{"formula": "V_O + H near the interface of m-HfO2(001) on amorphous SiO2", "case": "defect depth 1.5 Å from interface 1, host m-HfO2", "xc": "HISS", "remark": "one site in one model; the passivant doesn't stay bonded at the defect; the defect moves or rebonds away from this site; its depth differs with its charge; the same calculation in HSE06 missed its lab check", "+3/+1 transition energy with respect to the valence-band top of monoclinic HfO2 [eV]": 3.70}